{"formula": "La2Si3N4O3 (100) surface", "sg": "P-42_1m", "case": "11.7 Å thick", "xc": "HSE03", "VBM depth below vacuum [eV]": 4.60}
{"formula": "WC-type NbN (11-20) surface", "case": "7.4 Å thick", "xc": "DFT (PBE)", "mean nearest-neighbour (NN) spacing [angstrom]": 2.148, "vertical distance between the film's topmost and bottommost nuclei [angstrom]": 5.727, "minimum interatomic distance [angstrom]": 2.057}
{"formula": "TiCoNiSi6", "sg": "I4mm", "xc": "SevenNet-0 (machine-learned potential)", "V/N [Å³/atom]": 14.5}
{"formula": "GaSn", "case": "(100)-cut slab, ~11 Å thick, outermost Sn replaced by Pb", "xc": "DFT (PBE)", "mean nearest-neighbour (NN) spacing [angstrom]": 3.051, "thickness t measured between outermost atomic centres [angstrom]": 9.606, "separation between a replacement atom and the closest atom in the rest of the thin film [angstrom]": 3.070}
{"formula": "BaMgC2O6", "sg": "R-3m", "case": "(11-20) surface, 7.5 Å film", "xc": "DFT (PBEsol)", "surface energy [J/m2]": 0.84}
{"formula": "CoPtSi2 (010) surface", "sg": "Pmc2_1", "case": "17.7 Å thick", "xc": "DFT (r2SCAN)", "DOS within ~0.2 eV of EF [states/eV per atom]": 0.264}
{"formula": "CoAl2", "sg": "I4/mmm", "xc": "DFT (r2SCAN)", "incompressibility [GPa]": 158}
{"formula": "In3P2As", "sg": "I-4m2", "case": "(100) surface, 8.5 Å film", "xc": "hybrid DFT (HSE06)", "VBM depth below vacuum [eV]": 5.49}
{"formula": "epsilon-MoO3", "case": "2D form, 1 layer thick", "xc": "DFT (LDA)", "VBM depth below vacuum [eV]": 8.74, "experiment": "MoO3 (Pnma): ionisation energy 9.5 eV"}
{"formula": "AgCuS", "sg": "Cmcm", "case": "cadmium substituting for copper (CdCu), 1 in every 8 substituted", "xc": "DFT (PBE)", "unit-cell edge length a [angstrom]": 3.987, "lattice parameter b [angstrom]": 7.009, "unit-cell parameter c [angstrom]": 8.644, "doped-site bond distance d_avg, averaged over the 3 nearest neighbours [angstrom]": 2.499, "relative change in volume per atom [%]": 5.000}
{"formula": "A15 V3Ir", "case": "iron substituting for iridium (Fe(Ir)), 1 in every 8 substituted", "xc": "DFT (LDA)", "DOS within ~0.4 eV of EF [states/eV per atom]": 0.792}
{"formula": "wurtzite MgTe (11-20) surface", "case": "9.1 Å thick", "xc": "DFT (LDA)", "VBM depth below vacuum [eV]": 6.19}
{"formula": "Y3Ga2InN6", "sg": "Cm", "xc": "TPSS", "remark": "doubtful: it includes the strain energy of another functional's geometry", "heat of formation [eV atom⁻¹]": -0.84}
{"formula": "Cs2Se", "sg": "Pnma", "case": "neutral Se interstitial, 24-atom cell, Cs-rich", "xc": "PBE+D3(BJ)", "remark": "doubtful: it includes the strain energy of another functional's geometry", "defect formation enthalpy ΔHf [eV]": 3.29}
{"formula": "YCoGa5", "sg": "P4/mmm", "case": "neutral Y vacancy, 28-atom cell, from the pure elements", "xc": "PET-OMat-S (machine-learned potential)", "defect formation enthalpy ΔHf [eV]": 2.72}
{"formula": "LaPd2Zn (10-10) surface", "sg": "P6_3/mmc", "case": "7.6 Å thick", "xc": "DFT (PBE)", "E_vac − EF [eV]": 3.14}